First-principles data

dissociative ionization of gaseous WF by electron impact to form W⁺ + F + 2 e⁻ by r2SCAN-D4//ωB97X-D3(BJ) (remark: not checked against measurements; includes a large, rough spin-orbit shift) -> 0 K thermochemical limit for the reaction 13.34 eV
the second transition state in the aqueous cleavage of the B-O bond of B(OH)2-OSi(OH)3 (a cluster model of borosilicate glass) by NH2OH (by its O), 3 further explicit waters, etchant at 1 mol/L, associative path; at this point: H transfer by ωB97M-V/SMD//B3LYP-D4 -> B–O(leaving group) Wiberg bond index 0.58, charge of the central B in Knizia's intrinsic atomic orbital scheme 0.88 e, leaving O atom charge (IAO) -0.81 e
the aqueous cleavage of the Si-O bond of Si(OSi(OH)3)(OH)2-OSi(OH)3 (a cluster model of SiO2) by HF, 3 further explicit waters, etchant at 1 mol/L, associative path by r2SCAN-D4/SMD//B3LYP-D4 (remark: this method missed its lab check) -> ΔGRC relative to isolated reactants (T = 25 °C) -3.8 kJ/mol, activation free energy from the separated reactants to the first transition state (Si–F bond formation) at 25 °C 41.9 kJ/mol, G(first intermediate, adduct) − G(separated reactants) at 25 °C 27.5 kJ/mol, ΔG of TS2 vs. separated reactants (H transfer, 25 °C) 25.9 kJ/mol, free energy of intermediate 2 (an adduct) with respect to the isolated reactants at 25 °C 27.7 kJ/mol, relative Gibbs energy of TS3 (Si-O scission, 25 °C, separated reactants = 0) 30.0 kJ/mol
clean (-111)-oriented monoclinic ZrO2 surface, surface Zr atom (bonded to 7 O, and to Cl of the adsorbate; 1.4 Å below the adsorbate-free surface's top heavy atom) beside the adsorbed product of the step HfCl3* → HfCl2* + Cl* (earlier: HfCl4 dissociates at its bond to Cl), coverage 0.75 per nm² by HSE06 ΔSCF on r2SCAN+rVV10 geometries (remark: its lab check passed, but had no case like this; its calibration, in a metal, may not carry over; the product may have lower forms; less sure for a transition metal in a compound) -> Zr 3d5/2 binding energy (referenced to the vacuum level of the adsorbate-free surface, calibrated to one measured line) 186.75 eV
peracetic acid-mediated oxidation of the Si–H bond of SiH2(GeH3)-H (a molecular model of SiGe) in water, 3 further explicit waters, etchant at 1 mol/L, an alternative to the lowest path found, one-step oxidation by LC-ωPBE-D3(BJ)/SMD//B3LYP-D4 (remark: this method missed its lab check) -> activation free energy at 25 °C (largest rise from the reactants or any earlier minimum) 170.6 kJ/mol
a-SiO2 (4.1 OH/nm²), MoO2Cl2 adsorbed on a full inhibitor layer of hexamethyldisilazane (bound by SiMe3(NHSiMe3) + H* → SiC3H9* + SiC3H11N; 2.8 per nm²), less one molecule per cell,, 1.45 nm² cell by transition-state theory on optB88-vdW//r2SCAN+rVV10 (remark: not checked against measurements; one patch of a glass that a learned potential made; the slab has a lower form; with estimated vibrations) -> log10 k_des (k_des in s⁻¹) for desorption of the intact molecule at 250 °C 11.3, log10 k_des (k_des in s⁻¹) for desorption of the intact molecule at 400 °C 12.5, log10 k_des (k_des in s⁻¹) for desorption of the intact molecule at 550 °C 13.2
tetragonal CuAl2 (space group I4/mcm, no. 140), interstitial F paired with interstitial O, θ phase structure, 96-site supercell, 4.47 Å apart, sharing no host neighbours, F beside 2 Al, O beside 4 Al by DFT (r2SCAN) (remark: leaves out electrons at density maxima between the atoms) -> partial charge on fluorine from Bader analysis -1.02 e, partial charge on oxygen from Bader analysis -1.83 e
p(2×1)-O/Mo(110) (0.5 ML, threefold hollow), Cl atom (bonded to 3 Mo of the surface; one of 2 alike) of reacted TiCl4 (split into Cl2Ti (on Mo and O) and 2 × Cl (on Mo)), coverage 0.89 per nm² by r2SCAN+rVV10 (remark: other products may be lower) -> shortest Cl–Mo bond length to the surface 2.50 Å, longest Cl–Mo bond length to the surface 2.70 Å, height h above the top non-H atom of the adsorbate-free slab 0.9 Å